Simulation summary

compound; system; functional; remark; strain-induced shift in formation energy under +2% in-plane biaxial strain on (001), q = -1, EF = E_VBM [meV]
β-N₄Si₃; Ge_Si-V_N associate, energetically preferred configuration in each charge state; HSE06; "it may have changed its form; not checked against measurements"; -80